formula	system	method	remark	segregation energy from the sixth atomic layer to the second atomic layer (a threefold site) (negative if favourable) [eV]	segregation energy from the sixth atomic layer to the fourth atomic layer (negative if favourable) [eV]
clean GaAs(111)A-(2×2) surface	neutral Se atom on As's site, cell cross-section 1.66 nm² parallel to the surface	rev-vdW-DF2//r²SCAN+rVV10	r2SCAN+rVV10 missed its lab check; may include the trapping of the dopant's carrier	-0.37	-0.09